{"compound": "transition state in the aqueous cleavage of the Ge-Si bond of Ge(SiH3)(OH)2-SiH3 (a cluster model of SiGe) by acid hydrolysis with H3O⁺", "system": "3 further explicit waters, etchant at 1 mol/L, direct path with no adduct; at this point: Ge-O forms, Ge-Si breaks and 3 H transfers", "method": "ωB97M-V/SMD//B3LYP-D4", "Wiberg bond index (WBI) for the Ge-Si bond to the departing group": 0.15, "intrinsic atomic orbital (IAO) charge on the Ge center [e]": 1.27, "leaving Si atom charge (IAO) [e]": -0.23, "WBI of the forming Ge–O bond": 0.71}
{"compound": "clean Mo(110)", "system": "reaction MoCl5 → MoCl5* (between the inhibitors) at a full inhibitor layer of butylamine (bound by BuNH2 → C4H10N* + ½ H2; 5.9 per nm²), less one molecule per cell,, surface cell area 1.54 nm²", "method": "rev-vdW-DF2//r2SCAN+rVV10", "remark": "not checked against measurements; the adsorbed precursor is ionized, so this holds only at about one per cell; the top may be a constrained point on the way into the layer", "ΔE‡ (from the adsorbed state) [eV]": 0.76}
{"compound": "the gas-phase reaction TaCl5(OH2) → TaCl5 + H2O", "method": "PBE0-D3(BJ)", "Ta-O internuclear distance to the outgoing ligand in the undissociated reactant [Å]": 2.296, "Σ(Wiberg-Mayer bond orders) to the leaving ligand": 0.29, "relaxed force constant of the breaking bond [N/m]": 80, "Bader charge of the leaving ligand in the reactant [e]": 0.06, "D_e to unrelaxed fragments [kJ mol⁻¹]": 104}
{"compound": "gaseous InBr2I⁺", "system": "doublet, cation of: dibromoiodoindium", "method": "ωB97X-D3(BJ)", "shortest centre–ligand In–Br bond distance [Å]": 2.352, "max. central atom-ligand distance d(In-Br) [Å]": 2.453, "interatomic distance d(In-I) [Å]": 2.674, "θ(Br–In–Br) [deg]": 145, "smallest bromine–indium–iodine angle [deg]": 76, "largest angle subtended at In by Br and I [deg]": 139}
{"compound": "graphene with an adsorbed Fe_4 cluster", "system": "lowest total energy among the structures sampled, no cluster-surface reaction", "method": "r2SCAN+rVV10", "remark": "this method missed its lab check", "energy gain per atom on clustering of isolated adatoms (positive if clustering is favourable) [eV]": 1.54, "E_(N−1) + E_1 − E_N (adsorbed clusters and isolated adatom) [eV]": 2.40, "energy per atom above the bulk-metal reference [eV]": 2.69, "cohesive energy per atom of the adsorbed cluster, including its bonding to the surface, vs. free atoms (positive = bound) [eV]": 2.19, "energy required to break up into separate 2- and 2-atom clusters on the surface [eV]": 3.09}
{"compound": "amorphous indium gallium oxide with an atomic In:Ga ratio of 1:2", "system": "O atom (of a hydroxyl; neighbours Ga at 1.87 Å (which has 5 O), In at 2.18 Å (6 O); H at 0.984 Å; 0.98 Å from the defect) at interstitial H (charge +1; as a hydroxyl; nearest metals Ga at 2.5 Å, Ga at 2.6 Å, In at 2.7 Å, Ga at 2.7 Å and In at 2.9 Å)", "method": "HSE06 ΔSCF on r2SCAN geometries", "remark": "a learned potential made the glass; includes a lasting rearrangement of the glass; without the cell's charged background, about 0.2 eV higher per unit of positive charge", "O 1s core-level binding energy shift relative to the O average in the defect-free film [eV]": 1.12}
{"compound": "an extra Mo atom in amorphous silicon oxycarbide with 9% C and no H", "system": "charge 0, mean over cells", "method": "r2SCAN+rVV10 on r2SCAN geometries", "remark": "not checked against measurements; the glass is a bond-switching model", "migration barrier over 10 Å from the lowest-energy site [eV]": 3.09}
{"compound": "OH-terminated α-cristobalite SiO2(101) bearing 4.9 single Si–OH groups per square nanometer", "system": "O atom (in C6H14O3V; bonded to C and V; one of 2 alike) of the adsorbed product of the step O-H* + VO(OiPr)3 → O-VO(OiPr)2* + iPrOH, surface concentration Γ = 0.61 nm⁻²", "method": "HSE06 ΔSCF on r2SCAN+rVV10 geometries", "remark": "its lab check passed, but had no case like this; the product may have lower forms", "binding energy E_b of the oxygen 1s level with respect to the vacuum level of the surface without adsorbates (calibrated to one measured line) [eV]": 537.41, "O 1s BE shift from the substrate signal [eV]": -0.54}
{"compound": "AlMe2Cl adsorbed on bare wurtzite ZnO(10-10)", "system": "molecular adsorbate, areal density 0.75 nm⁻²", "method": "ωB97M-V//r2SCAN+rVV10", "remark": "not checked against measurements; counts from the monomer, though the vapour can be largely dimers; at best metastable, as a reacted form is lower in r2SCAN+rVV10", "adsorption energy (negative if bound) [eV]": -2.92}
{"compound": "silicon nitride", "system": "recoil event initiated on the nitrogen sublattice, β-Si3N4 structure, PKA off the threefold axes with 3 Si neighbors, 182-atom supercell, 0 K, recoil direction [-0.03 -0.1 0.13 1], 60° from the direction to a bonded neighbor, impact parameter 0.3 Å with the Si atom 3.4 Å ahead", "method": "r2SCAN molecular dynamics", "highest kinetic energy reached by any atom except the primary knock-on atom after a recoil of 11.9 eV [eV]": 1.4, "highest kinetic energy reached by any atom except the primary knock-on atom after a recoil of 14.3 eV [eV]": 1.2, "highest kinetic energy reached by any atom except the primary knock-on atom after a recoil of 17.2 eV [eV]": 1.4, "highest kinetic energy reached by any atom except the primary knock-on atom after a recoil of 20.6 eV [eV]": 2.4, "highest kinetic energy reached by any atom except the primary knock-on atom after a recoil of 24.8 eV [eV]": 4.9, "highest kinetic energy reached by any atom except the primary knock-on atom after a recoil of 29.7 eV [eV]": 8.1}
{"compound": "reaction Cu(acac)2* → Cu(acac)* + acac* on Al-terminated θ-CuAl2(001) precovered with 3.8 CH3 per nm²", "system": "1.83 nm² cell, acac: acetylacetonate", "method": "r2SCAN+rVV10//rev-vdW-DF2", "remark": "the same calculation in rev-vdW-DF2 missed its lab check on clean surfaces' barriers; the barrier may be far too high, as the path may not begin at the reactant's lowest pose; the surface itself rearranges; the layer rearranges into a higher form than its reference, and a lower one may exist; the search may have missed a lower arrangement of the layer; an earlier saddle may be higher", "E_TS relative to the gas-phase reactant [eV]": -4.18}
{"compound": "one added water molecule (whole or as two hydroxyls) in amorphous In-Zn oxide (In:Zn = 2:1)", "system": "at a site beside a void where it rests at charge 0 as two hydroxyls, with O bonded to Zn at 2.00 Å, In at 2.17 Å, In at 2.56 Å, and O bonded to Zn at 1.93 Å, Zn at 1.98 Å, In at 2.55 Å", "method": "HISS", "remark": "a learned potential made the glass; not checked against measurements, and a related check on crystals missed; one site in one model", "energy of two hydroxyls relative to the intact molecule [eV]": -0.67}
{"compound": "Be and Hf co-doped wurtzite GaN (25% and 25% of cation sites, respectively)", "system": "zero stress, one Ga24Be12Hf12N48 special quasirandom structure (SQS), single-domain", "method": "hybrid DFT (HSE06)", "remark": "not checked against measurements", "piezoelectric coefficient e33 [C m⁻²]": 1.88, "piezoelectric coefficient e31 [C m⁻²]": -0.15, "piezoelectric coefficient e15 [C m⁻²]": 0.01, "effective e31 of a clamped film [C m⁻²]": -0.99}
{"compound": "monolayer MoS2 capped with amorphous Al2O3", "system": "O atom (bonded to 2 Al at 1.68 to 1.72 Å with an angle of 119°; 3.1 Å from the defect's centre; 2.1 Å into the amorphous Al2O3 from the interface) at an O dangling bond (backed by two Al) with added H (charge 0; 1.7 Å into the amorphous Al2O3 from the interface) in a stack", "method": "r2SCAN ΔSCF on HSE06+D3(BJ) geometries", "remark": "atoms' shifts narrowly missed their lab check; one small model of the interface; includes a wider rearrangement of the stack", "O 1s BE shift (reference: mean peak position inside the amorphous Al2O3, defect absent) [eV]": -0.79}
{"compound": "In–O bond-breaking reaction of In(OH)2(H2O)-OIn(OH)2(H2O) (In2O3 cluster model) in water with NH2OH as the O-nucleophile", "system": "3 additional explicit waters, etchant concentration 1 mol/L, via initial coordination of the entering group to the metal", "method": "PBE0-D3(BJ)/SMD//B3LYP-D4", "remark": "this method missed its lab check; the metal has fewer neighbors than in many solids, so may react far more easily than its film; the metal may hold too few waters; ωB97M-V's barriers on metals are below measured ones; forms with a further bridge, which can be much lower, were left out", "Gibbs free energy of activation ΔG‡ at 25 °C for the greatest climb from the reactants or any previously reached minimum (whether or not on the path) [kJ mol⁻¹]": 46.3, "lg(k/s⁻¹) per bond from Eyring theory at 25 °C and c(etchant) = 1 mol/L": 4.7}
{"compound": "La-Zn-Al compound LaZn2Al2", "space_group": "I4/mmm", "system": "r²SCAN geometry", "method": "PBEsol + Boltzmann transport with a constant mean free path", "remark": "not checked against measurements", "orbital contribution to the transverse MR ratio (3-axis avg., B·λ = 100 T·nm) [%]": 1.7, "orbital contribution to the transverse MR ratio (3-axis avg., B·λ = 1000 T·nm) [%]": 44, "orbital Δρ_∥/ρ_0 averaged over three axes at Bℓ = 100 T·nm [%]": 1.0, "orbital Δρ_∥/ρ_0 averaged over three axes at Bℓ = 1000 T·nm [%]": 26}
{"compound": "reaction Ta(CH3)2* + H* → Ta(CH3)* + CH4* on Al-terminated Al3Ta(110)", "method": "harmonic transition-state theory on rev-vdW-DF2", "remark": "this method missed its lab check on barriers; a lower minimum lies just before the saddle", "log10 of the forward rate constant in s⁻¹ at 200 °C, per site at unit coverages": 4.2, "log10 of the forward rate constant in s⁻¹ at 300 °C, per site at unit coverages": 5.7, "log10 of the forward rate constant in s⁻¹ at 400 °C, per site at unit coverages": 6.7}
{"compound": "gas-phase dissociative ionization e⁻ + GaCl(OMe) → GaCl⁺ + OCH3 + 2 e⁻", "method": "r2SCAN-D4//ωB97X-D3(BJ)", "remark": "not checked against measurements", "thermodynamic threshold (T = 0 K) [eV]": 11.34}
{"compound": "CoF2 on Co/Si-terminated CoSi(100)", "method": "detailed balance with unit sticking on RPBE//rev-vdW-DF2", "remark": "the same calculation in rev-vdW-DF2 missed its lab check on binding energies; some starts fell apart, so it may be short-lived", "log10(k_des/s⁻¹) at 200 °C": -4.8, "log10(k_des/s⁻¹) at 300 °C": -1.0, "log10(k_des/s⁻¹) at 400 °C": 1.7}
{"compound": "otherwise clean Si(001)-2×1 with an in-plane strain of +3.0%", "system": "reaction PH2* → PH* + H* (decomposition of an adsorbed fragment; the group's H moves to a surface Si atom that is two bonds from its site, and its P atom bonds to a surface Si atom that is two bonds from its site) at the two atoms of one dimer (Si-PH2 and Si-H), 2.51 nm² supercell", "method": "HSE06-D3(BJ)//r2SCAN+rVV10", "remark": "not checked against measurements; a bare dimer is flat rather than buckled in some state; on this stretched face a flat dimer may be lower", "ΔE_r to the product at the lowest-energy site found [eV]": -0.49}
{"compound": "the gas-phase dissociation MeNH2 → CH2NH2 + H", "system": "parent molecule: methylamine", "method": "PBE0-D3(BJ)//ωB97X-D3(BJ)", "remark": "not checked against measurements", "bond dissociation energy at 0 K [eV]": 3.75}
{"compound": "a-TiO2 with a surface OH coverage of 4.1 per nm²", "system": "reaction O-H* + HfCl4 → O-HfCl3* + HCl at a full inhibitor layer of pyridine (bound by pyridine + H* → C5H6N*; 1.4 per nm²), surface cell area 1.46 nm²", "method": "optB88-vdW//r2SCAN+rVV10", "remark": "not checked against measurements; includes a rearrangement of the surface; one patch of a glass that a learned potential made; the reference layer relaxed to a lower form", "E(separated products) − E(separated reactants) [eV]": -0.39}
{"compound": "the aqueous cleavage of the Ge-Ge bond of GeH2F-GeH3 (a cluster model of germanium) by HF2⁻", "system": "3 further explicit waters, etchant at 1 mol/L, associative path", "method": "r2SCAN-D4/SMD//B3LYP-D4", "remark": "this method missed its lab check; the change with temperature is unreliable; ωB97M-V's barriers for Ge and SiGe are far above those from measured etch rates", "lg(k/s⁻¹) per bond from Eyring theory at 80 °C and c(etchant) = 1 mol/L": -7.0}
{"compound": "Y2Ir3Ge5 (yttrium iridium germanide)", "space_group": "Ibam", "system": "at the r2SCAN equilibrium geometry, lattice constants ordered c < a < b", "method": "LAK", "(ρ₀λ)_a, constant mean free path [×10⁻¹⁶ Ω m²]": 33.7, "(ρ₀λ)_b, constant mean free path [×10⁻¹⁶ Ω m²]": 27.9, "resistivity–mean free path product for transport along c, constant-λ approximation [×10⁻¹⁶ Ω m²]": 30.2, "ρ·λ (constant-MFP model, with ρ taken as 3/Tr σ) [×10⁻¹⁶ Ω m²]": 30.4}
{"compound": "the gas-phase dissociation RuMe4⁺ → RuMe3⁺ + CH3", "method": "ωB97M-V//ωB97X-D3(BJ)", "remark": "not checked against measurements", "dissociation energy at 0 K [eV]": 2.49}
{"compound": "reactant-side complex (gas-phase protolysis, NiCl2 + N2H4 → Ni(NH2NH)Cl + HCl)", "system": "triplet electronic state", "method": "r2SCAN-D4//ωB97X-D3(BJ)", "remark": "not checked against measurements", "enthalpy at 298 K with respect to the infinitely separated reactants [kJ mol⁻¹]": -132.3}
{"compound": "sinoite (disilicon dinitride oxide)", "system": "N vacancy (VN), charge -2, spin 1/2, about C1 symmetry, nucleus: O with 2 Si at 1.61 to 1.68 Å, 3.44 Å from the atom with the most spin", "method": "hybrid DFT (HSE06)", "local p-channel spin population (PAW-sphere projection) [electrons]": 0.010}
{"compound": "wurtzite GaN", "space_group": "P63mc", "system": "Mn on Ga's site, net spin 4 μB at charge 0 and 5 μB at charge -1", "method": "hybrid DFT (HSE06)", "remark": "from an extrapolated curve; such barriers missed their lab check, and real ones can be far lower", "classical thermal barrier for hole capture from the 1D configuration-coordinate model, starting charge state -1 [eV]": 0.40}
{"compound": "O-site F in amorphous Ga-Zn mixed oxide ([Ga]:[Zn] = 2:1)", "system": "at an O site with original bond lengths of 1.80 and 1.84 Å (Ga–O) and 2.13 Å (Zn–O), E_F at the CBM, relative to ½F2 and ½O2", "method": "DFT (r2SCAN)", "remark": "a learned potential made the glass; not checked against measurements; one site in one model", "E^f (q = +1) [eV]": -0.66}
{"compound": "Ir_1/α-MoO3(010) (adatom on the bare support)", "system": "prior to any reaction with the substrate", "method": "r2SCAN+rVV10", "remark": "this method missed its lab check", "adatom adsorption energy vs. free atom, sign chosen so that positive means bound [eV]": 4.30}
{"compound": "N vacancy near the Si3N4/Al0.25Ga0.75N interface, polar faces of Al0.25Ga0.75N", "system": "2.3 Å inside the a-Si3N4 layer, measured from interface 2 with the N-face (000-1) of Al0.25Ga0.75N, site bonded to 3 Si atoms", "method": "hybrid DFT (HSE06)", "remark": "one site in one model; the defect moves or rebonds away from this site", "total spin magnetization in charge state 0 [μ_B]": 1, "shortest distance between Si atoms on opposite sides of the vacancy, charge state 0 [Å]": 2.69, "peak single-atom spin from Hirshfeld population analysis, on Si, in the 0 charge state [μ_B]": 0.50}
{"compound": "neutral hydrolysis of the Sn–N bond of Sn(OH)3-NHSn(OH)3 (a model cluster for the oxidized tin nitride surface) in water", "system": "extra explicit H2O: 3, medium: pure water, reaction: hydrolysis", "method": "r2SCAN-D4/SMD//B3LYP-D4", "remark": "this method missed its lab check; the metal has fewer neighbors than in many solids, so may react far more easily than its film; the metal may hold too few waters; ωB97M-V's barriers on metals are below measured ones; forms with a further bridge, which can be much lower, were left out", "Gibbs free energy barrier at 25 °C (largest rise from the reactants or any preceding minimum) [kJ mol⁻¹]": 55.6, "common logarithm of the transition-state theory (TST) rate per bond per second in pure water at 25 °C": 3.1}